θ-Al2O3 [C2/m], Ga substitutional on Al paired with an Al vacancy, charge -2, spin 1/2, on the Al site with 4 O at a mean 1.77 Å and the Al site with 4 O at a mean 1.77 Å, about C1 symmetry, nucleus: Al with 6 O at 1.85 to 2.02 Å, 1.9 Å from the atom with the most spin; DD-PBE0 on HSE06 geometries (remark: the isotropic part lacks core polarization); isotropic ²⁷Al HFCC -24.0 MHz; ²⁷Al anisotropic hyperfine constant b (A∥ = a + 2b) 1.17 MHz
wurtzite AlN, Ti substitutional on Al paired with a Zn substitutional on Al, charge +1, spin 1/2, about Cs symmetry, nucleus: Al with 4 N at 1.87 to 1.91 Å, 1.91 Å from the atom with the most spin; DD-PBE0 on HSE06 geometries (remark: the isotropic part lacks core polarization); isotropic ²⁷Al HFCC -24.4 MHz; ²⁷Al anisotropic hyperfine constant b (A∥ = a + 2b) 1.28 MHz